First-principles data

Within vdW-DF-cx, C12H10Cl2ZnN2O4 (P-1) (remark: doubtful) is found to have a hole effective mass (harmonic mean over directions) of 1.451 m₀.
Within HSE06 hybrid DFT, TlCaO6I (P312) (on the lattice of BaTlO6I) is found to have a mean nearest-neighbour distance of 2.022 Å and a ⟨d_NN⟩ (Ca site, 6-fold coordination) of 2.664 Å.